Simulation summary

KHClI [Pm] was studied in AFQMC, where its E$_{coh}$ equals 2.592 eV/atom.

Within DFT (LDA), cubic Bi$_{2}$Ir [No. 225] is found to have a volume per atom of 23.9 Å3/atom.